| compound | functional | smallest bond length between F of the adsorbate and Al of the surface [angstrom] |
|---|---|---|
| Al-terminated NiAl(100) with an adsorbed F atom | rev-vdW-DF2 | 1.69 |